Computed values

r²SCAN-D4//PBE0-D3(BJ) run on gas-phase reaction SiEt4 → SiHEt3 + C2H4 (remark: not checked against measurements) finished: ΔH‡ (298 K), one step = 344.4 kJ/mol
HSE06 run on an O vacancy in a stack of amorphous Al2O3 between TaN(001) electrodes with 4.8 more O per nm², 7.8 Å from the electrode's outer plane at interface 2, in the amorphous Al2O3, at a site bonded to 3 Al, 8.0×10¹³ per cm² (remark: one site in one model) finished: q at EF of the electrode = 0.00 e, ΔN_Bader of the electrode due to the defect (positive for electrons gained) = -0.02, shortest distance between Al atoms across the vacancy = 2.85 Å
r²SCAN+rVV10 run on Te-doped orthorhombic Pbcn Hf0.5Zr0.5O2 with 3.12% of cation sites doped, unstressed, disorder represented by a single Zr16Hf15TeO64 quasirandom cell finished: V/N_cation = 36.71 Å³
BEEF-vdW on rescaled rev-vdW-DF2 geometries run on one zirconium atom incorporated on the cobalt sublattice of CoSi2 at 3.8 Å below the silicon-terminated (111) face, structural relaxation displaces zirconium from the site (remark: the same calculation in rev-vdW-DF2 missed its lab check on pure metals; the thin clean slab is slightly more stable with its upper planes slid; a host atom moved far off its site) finished: E_sub (Zr from Zr(s), Co to FM Co(s)) = 1.70 eV
RPBE on rescaled r²SCAN geometries run on Al1 Ni1 (Pm-3m, #221), substrate-free layer, 0.61 nm thick, parallel to the (110) plane, 3 atomic planes, ordered array of 8.6 Cl adatoms per nm² on the upper surface, at 300 K, current flow in the [1-10] direction (remark: not checked against measurements; the adsorbed atoms are so close that they probably repel and overlap) finished: ballistic electrical conductance per unit width with a rigid -0.2 eV shift of the Fermi level = 3.94 G₀/nm, ballistic electrical conductance per unit width with a rigid -0.1 eV shift of the Fermi level = 4.18 G₀/nm, ballistic electrical conductance per unit width with a rigid +0.1 eV shift of the Fermi level = 5.58 G₀/nm, ballistic electrical conductance per unit width with a rigid +0.2 eV shift of the Fermi level = 6.00 G₀/nm
PBE0-D3(BJ)/SMD//B3LYP-D4 run on Si–N bond cleavage in the silicon oxynitride cluster model Si(NHSiH3)(OSiH3)(OH)-NHSiH3 by HF2⁻ in aqueous solution, with 3 extra explicit water molecules and 1 M etchant, via an associative route other than the lowest route identified (remark: this method missed its lab check; ωB97M-V's Si-N barriers are far below those from measured etch rates) finished: overall free-energy barrier ΔG‡ (25 °C, largest climb from the reactants or any earlier minimum) = 50.1 kJ/mol
scalar-relativistic r²SCAN run on free pair of neutral yttrium and rhodium atoms, lowest electronic state identified finished: excitation energy from the lowest to the next electron configuration found at 1.4 Å = 0.69 eV, excitation energy from the lowest to the next electron configuration found at 1.5 Å = 0.68 eV, excitation energy from the lowest to the next electron configuration found at 1.6 Å = 0.73 eV, excitation energy from the lowest to the next electron configuration found at 1.8 Å = 0.96 eV
ωB97M-V//ωB97X-D3(BJ) run on gas-phase dissociation Hf(NMe2)2(OiPr)⁺ → Hf(NMe2)2 + OiPr⁺ (rearranged) (remark: not checked against measurements) finished: dissociation energy at 0 K = 5.13 eV
r²SCAN run on Ga1 N1, hydrogen-vacancy pair (H_i–V_Ga), charge -2, Cs symmetry, atom: the defect's H, with 1 N as neighbours finished: largest principal self-force constant with all other atoms frozen = 36.3 eV/Å², on-site force constant along the intermediate principal axis (all other atoms fixed) = 3.76 eV/Å², on-site IFC (softest axis, other atoms fixed) = 3.65 eV/Å², ΔZPE (H − D, harmonic approximation) = 91 meV
transition-state theory on optB88-vdW//r²SCAN+rVV10 run on Ru(0001) (clean surface), reaction Hf(NMe2)4 → Hf(NMe2)3* + NMe2* (Hf(NMe2)4 = tetrakis(dimethylamido)hafnium) at a full inhibitor layer of C6H6 (bound by C6H6 → C6H6*; 2.5 per nm²), 10 Pa gas pressure, 1.57 nm² cell (remark: not checked against measurements; from a constrained structure, not a true saddle; includes a rearrangement of the surface; the inhibitors move aside, over an unknown barrier; with estimated vibrations) finished: log10 of the surface reaction rate constant relative to the adsorbed state, k in s⁻¹, T = 250 °C = -4.7
HSE06 ΔSCF on r²SCAN geometries run on amorphous In-Zn mixed oxide with a molar In-to-Zn ratio of 1:3, nearest metal to an H on metal at an O vacancy holding two H (charge 0) (remark: not checked against measurements; a learned potential made the glass; some sites include a lasting rearrangement of the glass) finished: mean shift in Zn 2p core-electron binding energy (ΔCEBE) across 7 sites where the atom is zinc, measured from that element's average in the defect-free film = 0.18 eV, Zn 2p binding energy minus its mean value in the defect-free film (minimum over 7 Zn sites) = -0.04 eV, Eb(Zn 2p, highest of 7 Zn sites) − Eb(Zn 2p, defect-free film mean) = 0.34 eV, 1-standard-deviation spread of the Zn 2p XPS chemical shift over the 7 sites at which that atom is zinc = 0.13 eV
ωB97X-D3(BJ) run on gaseous ZrCl4(PMe3)⁺, doublet, cation of: tetrachloro(trimethylphosphine)zirconium finished: highest Hirshfeld atomic spin density on any Cl atom = 0.05, PMe3 Hirshfeld spin population = 0.82